First-principles data

Calculations on TiSnB2Se6 (R-3) with optB88-vdW yield an average volume per atom of 23.6 Å³ per atom. With r2SCAN+rVV10, we obtain for Cs₂HgBr₃Cl (Pnma) an average volume per atom of 38.4 Å³ per atom.